Simulation summary

| crystal | case | method | remark | result |
|---|---|---|---|---|
| amorphous In-Ga-Zn oxide (In:Ga:Zn = 5:1:6) | O atom (bonded to 1 In and 3 Zn; 3.82 Å from the defect) at an O vacancy holding one H (charge +1; as H on metal; the missing O was bonded to 4 In; nearest metals In at 1.9 Å, In at 2.3 Å, In at 2.3 Å, In at 2.4 Å and In at 3.8 Å) | DFT (r2SCAN) | such values missed their lab check; a learned potential made the glass | nuclear quadrupole coupling constant C_Q of ¹⁷O -2.18 MHz; quadrupole asymmetry parameter η 0.81 |
| InGaZnO4 in a low-density amorphous state at 5.24 g/cm³ | O atom (bonded to 1 In and 2 Zn at 1.86 to 2.11 Å), pristine structure from quench run 3 | LAK on r2SCAN geometries | such values missed their lab check; a learned potential made the glass | nuclear quadrupole coupling constant C_Q of ¹⁷O 3.14 MHz |
| amorphous phase of In-Ga-Zn-O with 5:1:3 cation stoichiometry | O atom (bonded to 1 In, 1 Ga and 1 Zn at 1.84 to 2.12 Å), pristine structure from quench run 2 | HSE06 on r2SCAN geometries | such values missed their lab check; a learned potential made the glass | nuclear quadrupole coupling constant C_Q of ¹⁷O 5.08 MHz |
| amorphous In-Ga-Zn oxide (In:Ga:Zn = 2:2:1) | O atom (bonded to 1 In and 2 Ga; 2.86 Å from the defect) at interstitial H (charge +1; as a hydroxyl; nearest metals Ga at 2.3 Å, Ga at 2.5 Å, Ga at 2.5 Å, In at 2.6 Å and Zn at 3.0 Å) | DFT (r2SCAN) | such values missed their lab check; a learned potential made the glass | nuclear quadrupole coupling constant C_Q of ¹⁷O 5.28 MHz; quadrupole asymmetry parameter η 0.11 |
| amorphous In-Zn-O with In:Zn = 1:2 | O atom (bonded to 2 In and 2 Zn; 2.78 Å from the defect) at an O vacancy holding two H (charge +2; as one H on metal and a hydroxyl; the missing O was bonded to 2 In and 2 Zn; nearest metals Zn at 1.9 Å, In at 2.0 Å, In at 2.3 Å, Zn at 3.0 Å and Zn at 3.5 Å) | HSE06 on r2SCAN geometries | such values missed their lab check; a learned potential made the glass; the sign means little, as η is near 1 | nuclear quadrupole coupling constant C_Q of ¹⁷O 1.76 MHz |
| amorphous In-Zn-O with In:Zn = 2:1 | O atom (bonded to 3 In; 3.59 Å from the defect) at interstitial H (charge +1; as a hydroxyl; nearest metals In at 2.6 Å, Zn at 2.6 Å, In at 2.7 Å, In at 3.1 Å and In at 3.2 Å) | DFT (r2SCAN) | such values missed their lab check; a learned potential made the glass; includes a lasting rearrangement of the glass | nuclear quadrupole coupling constant C_Q of ¹⁷O 4.05 MHz; quadrupole asymmetry parameter η 0.08 |
| amorphous In-Ga-Zn oxide (In:Ga:Zn = 1:1:4) | O atom (bonded to 4 Zn at 1.90 to 2.01 Å), defect-free, quenched sample 3 | HSE06 on r2SCAN geometries | such values missed their lab check; a learned potential made the glass | nuclear quadrupole coupling constant C_Q of ¹⁷O -1.46 MHz |
| amorphous In-Ga-Zn oxide (In:Ga:Zn = 2:3:1) | O atom (bonded to 2 Ga and 1 Zn at 1.83 to 2.24 Å), defect-free, quenched sample 2 | HSE06 on r2SCAN geometries | such values missed their lab check; a learned potential made the glass | nuclear quadrupole coupling constant C_Q of ¹⁷O 5.18 MHz |
| amorphous In-Ga-O with In:Ga = 1:5 | O atom (bonded to 3 Ga at 1.83 to 2.05 Å), pristine structure from quench run 2 | r2SCAN with semicore states | such values missed their lab check; a learned potential made the glass | nuclear quadrupole coupling constant C_Q of ¹⁷O 5.68 MHz |
| amorphous In-Ga-O with In:Ga = 1:2 | O atom (bonded to 2 In and 2 Ga; 2.68 Å from the defect) at interstitial H (charge -1; as H on metal; nearest metals Ga at 1.8 Å, In at 1.9 Å, In at 2.7 Å, Ga at 2.9 Å and Ga at 3.4 Å) | DFT (r2SCAN) | such values missed their lab check; a learned potential made the glass; usually not the lowest form at this charge | nuclear quadrupole coupling constant C_Q of ¹⁷O -2.17 MHz; quadrupole asymmetry parameter η 0.50 |
| amorphous In-Ga-O with In:Ga = 3:1 | O atom (neighbours In at 2.08 Å (which has 5 O), In at 2.17 Å (5 O), In at 2.20 Å (6 O), In at 2.43 Å (6 O); 2.42 Å from the defect) at interstitial H (charge -1; as H on metal; nearest metals In at 1.8 Å, In at 1.9 Å, Ga at 2.8 Å, Ga at 3.0 Å and Ga at 3.7 Å) | LAK on r2SCAN geometries | such values missed their lab check; a learned potential made the glass; usually not the lowest form at this charge | nuclear quadrupole coupling constant C_Q of ¹⁷O 2.82 MHz; quadrupole asymmetry parameter η 0.67 |
| amorphous phase of In-Ga-Zn-O with 1:3:6 cation stoichiometry | O atom (bonded to 1 Ga and 2 Zn at 1.81 to 1.89 Å), pristine structure from quench run 4 | DFT (r2SCAN) | such values missed their lab check; a learned potential made the glass | nuclear quadrupole coupling constant C_Q of ¹⁷O 4.98 MHz; quadrupole asymmetry parameter η 0.59 |
| amorphous In-Ga-Zn oxide (In:Ga:Zn = 3:1:2) | O atom (bonded to 2 Ga and 1 Zn; 2.56 Å from the defect) at an O vacancy holding two H (charge 0; as two H on metals; the missing O was bonded to 2 In and 1 Ga; nearest metals In at 1.8 Å, Ga at 2.1 Å, In at 2.4 Å, Ga at 3.1 Å and Zn at 3.4 Å) | HSE06 on r2SCAN geometries | such values missed their lab check; a learned potential made the glass; includes a lasting rearrangement of the glass | nuclear quadrupole coupling constant C_Q of ¹⁷O 5.82 MHz |
| amorphous In-Ga-Zn oxide (In:Ga:Zn = 2:1:1) | O atom (bonded to 2 In, 1 Ga and 1 Zn; 3.29 Å from the defect) at interstitial H (charge +1; as a hydroxyl; nearest metals In at 2.6 Å, Ga at 2.6 Å, In at 2.7 Å, Ga at 2.8 Å and In at 2.8 Å) | DFT (r2SCAN) | such values missed their lab check; a learned potential made the glass | nuclear quadrupole coupling constant C_Q of ¹⁷O 2.57 MHz; quadrupole asymmetry parameter η 0.89 |
| amorphous Ga-Zn-O with Ga:Zn = 2:1 | O atom (bonded to 3 Ga and 1 Zn; to 2 Ga and 1 Zn without the defect; 3.29 Å from the defect) at interstitial H (charge -1; as a hydroxyl; nearest metals Ga at 2.4 Å, Zn at 2.4 Å, Ga at 2.7 Å, Ga at 2.9 Å and Ga at 2.9 Å) | HSE06 on r2SCAN geometries | such values missed their lab check; a learned potential made the glass; metals trap two of the electrons, and in HSE06 such forms are almost never as stable as charge +1; includes a lasting rearrangement of the glass | nuclear quadrupole coupling constant C_Q of ¹⁷O 2.38 MHz |
| amorphous In-Zn-O with In:Zn = 1:3 | O atom (bonded to 1 In and 3 Zn at 1.96 to 2.10 Å), pristine structure from quench run 2 | LAK on r2SCAN geometries | such values missed their lab check; a learned potential made the glass | nuclear quadrupole coupling constant C_Q of ¹⁷O 3.23 MHz |
| amorphous In-Zn oxide (In:Zn = 1:5) | O atom (bonded to 1 In and 3 Zn; 3.07 Å from the defect) at interstitial H (charge +1; as a hydroxyl; nearest metals Zn at 2.4 Å, Zn at 2.4 Å, Zn at 2.6 Å, Zn at 2.7 Å and Zn at 2.7 Å) | LAK on r2SCAN geometries | such values missed their lab check; a learned potential made the glass | nuclear quadrupole coupling constant C_Q of ¹⁷O -1.24 MHz |
| amorphous In-Ga-Zn oxide (In:Ga:Zn = 10:1:1) | O atom (bonded to 3 In; to 4 In without the defect; 2.59 Å from the defect) at interstitial H (charge -1; as a hydroxyl; nearest metals Zn at 2.5 Å, In at 2.6 Å, In at 2.7 Å, In at 3.4 Å and In at 3.6 Å) | HSE06 on r2SCAN geometries | such values missed their lab check; a learned potential made the glass; it may ionize in a larger cell; metals trap two of the electrons, and in HSE06 such forms are almost never as stable as charge +1; includes a lasting rearrangement of the glass | nuclear quadrupole coupling constant C_Q of ¹⁷O 4.08 MHz |
| amorphous In-Ga-O with In:Ga = 1:1 | O atom (bonded to 2 In and 1 Ga; to 3 In and 1 Ga without the defect; 2.14 Å from the defect) at interstitial H (charge +1; as a hydroxyl; nearest metals In at 2.6 Å, In at 2.7 Å, In at 2.7 Å, In at 3.0 Å and Ga at 3.0 Å) | DFT (r2SCAN) | such values missed their lab check; a learned potential made the glass; includes a lasting rearrangement of the glass | nuclear quadrupole coupling constant C_Q of ¹⁷O -1.70 MHz; quadrupole asymmetry parameter η 0.64 |
| amorphous phase of In-Ga-Zn-O with 1:4:1 cation stoichiometry | O atom (bonded to 3 Ga and 1 Zn at 1.89 to 2.29 Å), pristine structure from quench run 1 | HSE06 on r2SCAN geometries | such values missed their lab check; a learned potential made the glass | nuclear quadrupole coupling constant C_Q of ¹⁷O -4.42 MHz |
| amorphous In-Ga-Zn oxide (In:Ga:Zn = 2:1:2) | O atom (bonded to 3 In and 1 Zn; 2.91 Å from the defect) at an O vacancy holding one H (charge +1; as H on metal; the missing O was bonded to 1 In and 2 Ga; nearest metals Ga at 2.1 Å, Ga at 2.4 Å, In at 2.7 Å, Zn at 3.2 Å and Zn at 3.2 Å) | DFT (r2SCAN) | such values missed their lab check; a learned potential made the glass | nuclear quadrupole coupling constant C_Q of ¹⁷O 2.25 MHz; quadrupole asymmetry parameter η 0.41 |
| amorphous phase of In-Ga-Zn-O with 4:1:1 cation stoichiometry | O atom (neighbours In at 2.10 Å (which has 6 O), In at 2.11 Å (5 O), Zn at 2.14 Å (4 O), In at 2.18 Å (4 O); 2.7 Å from the defect) at an O vacancy (charge 0; the missing O was bonded to 3 In and 1 Zn; nearest metals Zn at 1.9 Å, In at 2.0 Å, In at 2.1 Å, In at 2.3 Å and In at 3.7 Å) | DFT (r2SCAN) | such values missed their lab check; a learned potential made the glass; it may ionize in a larger cell | nuclear quadrupole coupling constant C_Q of ¹⁷O 4.11 MHz; quadrupole asymmetry parameter η 0.83 |
| amorphous phase of In-Ga-Zn-O with 1:3:2 cation stoichiometry | O atom (bonded to 1 In and 3 Zn; 3.01 Å from the defect) at interstitial H (charge -1; as H on metal; nearest metals Ga at 1.6 Å, Ga at 2.5 Å, Zn at 2.8 Å, Zn at 2.9 Å and Zn at 3.4 Å) | LAK on r2SCAN geometries | such values missed their lab check; a learned potential made the glass; usually not the lowest form at this charge; includes a lasting rearrangement of the glass | nuclear quadrupole coupling constant C_Q of ¹⁷O -2.73 MHz |
| amorphous Ga-Zn oxide (Ga:Zn = 1:1) | O atom (bonded to 2 Ga and 1 Zn at 1.86 to 1.99 Å), defect-free, quenched sample 2 | DFT (r2SCAN) | such values missed their lab check; a learned potential made the glass | nuclear quadrupole coupling constant C_Q of ¹⁷O 4.89 MHz; quadrupole asymmetry parameter η 0.28 |
| am-Ga2O3 | O atom (bonded to 3 Ga at 1.89 to 1.92 Å), pristine structure from quench run 1 | HSE06 on r2SCAN geometries | such values missed their lab check; a learned potential made the glass | nuclear quadrupole coupling constant C_Q of ¹⁷O 7.41 MHz |